Formula; Space group; System; Method; Result
ordered NbS₀.₅Se₀.₅Te; #156; lattice fixed to that of Mo₂SSeTe₂; r²SCAN+rVV10; "average nearest-neighbor distance 2.596 Å; ⟨dNN⟩ (Nb site, 6-fold coordination) 2.642 Å"
InGaPAs; Pmm2; +0.8% biaxial strain in the (001) plane; PBEsol; "strain-induced change in total energy 0.877 meV atom⁻¹; ⟨σ∥⟩ (tension positive) 0.771 GPa"
Ti₂ZrSr₃O₉; #164; -; GW (G0W0 from HSE06); calculated band gap 4.26 eV
SnMg₆O₈; #225; ε_biax = -1.5% in the (001) plane; HSE06; mean atomic volume 10.2 A^3/atom
TiAgLaO₄; #129; -; PBEsol; calculated direct gap Eg,dir 1.823 eV
ordered Mg₀.₂₅Hg₀.₅Zn₀.₂₅Te; #160; R3m chemical order, 20% hetero-pairs; PBEsol; energy per atom referenced to the R3m-ordered phase with 40% unlike pairs 1.164 meV atom⁻¹
Pd2Pt2Si; Cmmm; -; MVS; density of electronic states g(E) within roughly 0.2 eV on either side of the Fermi level 0.470 states/eV per atom
SrHOCl; #186; -; MS-PBEl; mean atomic volume 19.6 A^3/atom